Computed values

Formula  Symmetry  Functional  Remark  Mixing enthalpy with respect to Immm RbLiBr2 and Immm CsLiBr2 [meV per atom]
CsRbLi2Br4  Imm2  sX-LDA  doubtful: it includes the strain energy of another functional's geometry  3.021